compound & space group & functional & density of states at the Fermi level [per eV per atom] \\
\hline
Ti5NbSb2 & P-4m2 & r²SCAN & 0.63 \\
monoclinic Au2RhSr5 & C2/c & r²SCAN & 0.57 \\
Ba2Ir3AuSn4 & P-4m2 & r²SCAN & 0.66 \\
monoclinic GaZn2Ba8 & C2/m & r²SCAN & 0.94 \\
YAuBi2 & P4/nmm & r2SCAN+rVV10 & 0.33 \\
VNiRh6 & I4/mmm & r²SCAN & 1.11 \\
hexagonal SnZn & P63/mmc & r²SCAN & 0.37 \\
tetragonal RuNdSi & P4/nmm & r²SCAN & 0.69 \\
orthorhombic Al9Ga2Zr4Si & Pmmm & r²SCAN & 0.27 \\
Ca2NiRuO6 & C2/m & r2SCAN+U & 0.47 \\
hexagonal Ni3Y7 & P63mc & r²SCAN & 1.20 \\
trigonal In2AuPd & P-3m1 & r²SCAN & 0.39 \\
Ba4Ir3Ag & Pm & r²SCAN & 0.20 \\
orthorhombic Ru6MnTi5 & Immm & r²SCAN & 0.52 \\
rhombohedral In2AgMg4Sr & R-3m & r²SCAN & 0.27 \\
MgZn2-type Mg2Eu & - & r²SCAN & 0.69 \\
BaNiAuP & P4/nmm & r²SCAN & 0.60 \\
La2Ni4RhSi3 & P-4m2 & r²SCAN & 0.81 \\
Os3Sn7 & Im-3m & r²SCAN & 0.56 \\
tetragonal AlAuFe2 & I4/mmm & r²SCAN & 0.37 \\
orthorhombic Sn2ZnBa & Cmcm & r²SCAN & 0.25 \\
Sr2PdPtZn & Imm2 & r²SCAN & 0.45 \\
Fe3RhIr3 & P63/m & r²SCAN & 0.74 \\
monoclinic Co2TaB & P21/c & r²SCAN & 0.34 \\